Calculated properties

Ta4Hf2C5 in #12, substitutional B on the C site (next to 6 Hf), 1 in every 15 substituted by BEEF-vdW → density of states within about 0.4 eV of the Fermi level 0.355 states/eV per atom
(110) MnCuSrSe3 surface in #63, thickness t = 11.2 Å by HSE06 → density of states within about 0.2 eV of the Fermi level 0.196 states/eV per atom, spin polarisation near the Fermi level 99.66 %, largest spin moment on one atom 4.447 μB
AlCoCl6, neutral missing Cl atom in a sheet, simulation box of 32 atoms by PBEsol → net spin moment of the cell 1 μB, largest spin moment on one atom 0.910 μB
Co2Zn2Ga in P4/mbm by PBEsol → formation energy -0.08 eV/atom
CuNi2Co7 in #156 by r2SCAN+rVV10 → density of states within about 0.4 eV of the Fermi level 0.723 states/eV per atom, spin polarisation near the Fermi level -63.12 %, largest spin moment on one atom 1.909 μB
AlAu14Mg in #123, neutral missing Au atom (site 3 of 5), simulation box of 32 atoms by r2SCAN → mean outward shift of the defect site's first shell of neighbours -0.051 Å, largest shift of a host atom 0.101 Å
HgPtCs2Br6 in #139, neutral missing Br atom (next to 1 Pt), simulation box of 30 atoms by r2SCAN → net spin moment of the cell 1 μB, largest spin moment on one atom 0.411 μB
AlCaSiN3 in #4, neutral interstitial He atom, simulation box of 36 atoms by evGW0@PBEsol → computed widest gap near the Fermi level 5.424 eV, computed gap between filled and empty levels 5.424 eV [lab value: undoped AlCaSiN3 (Cmc21): optical gap = 5.3 eV (powder, absorption edge, approximate, diffuse reflection)]
In4NPAs2 in #111, substitutional S on the As site, 1 in every 8 substituted by PET-OMat-S (machine-learned potential) → substitution energy -0.90 eV
(110) NbScO4 surface in #12, thickness t = 3.7 Å by WC → ionization potential 7.12 eV
ScFrSe2 in #194 by PET-MAD-S 1.6 (machine-learned potential) → elastic constant C44 17.96 GPa, Poisson's ratio (Hill average) 0.260, longitudinal speed of sound in a polycrystal 3.460 km/s, transverse speed of sound in a polycrystal 1.970 km/s, elastic Debye temperature 208.9 K
ScIBr in #11, freestanding sheet, 2-layer stack by r2SCAN → work function 3.27 eV